First-principles data

HISS gives P on Si's site near the interface of SiO2 on Si(001) (model 3) (1.5 Å into the amorphous SiO2 from interface 2, at a site bonded to 4 O, Fermi level at the VBM of Si, against black P and Si) (remark: one site in one model; includes a wider rearrangement of the stack; not converged with the cell's size; not checked against measurements) an E_f (q = -1) of 6.36 eV.
r2SCAN+rVV10 on rescaled r2SCAN geometries gives Ar trapped at a vacancy of Mo in MoN [Pnma] (Ar next to 6 N and 8 Mo) (remark: not checked against measurements; the small cell strains the interstitial, raising its energy) a binding energy of interstitial argon to the vacancy excluding ZPE (positive for attraction) of 5.58 eV and an Ar–vacancy binding energy (relative to interstitial Ar, positive for attraction, with r2SCAN ZPE correction) of 5.58 eV.